Simulation summary

We ran r²SCAN on Arᵢ diffusion in RuSi (Pm-3m, No. 221) (at rest Ar takes a site of Si and pushes that atom out, at the highest saddle for diffusion in three dimensions, Ar next to 2 Si and 4 Ru, host Si displaced off the lattice sites) and found that its vibrational quantum of Ar for the lower of two modes orthogonal to the reaction coordinate (rigid host) is 32 meV and its higher vibrational energy ħω of Ar perpendicular to the migration path (host atoms fixed) is 32 meV.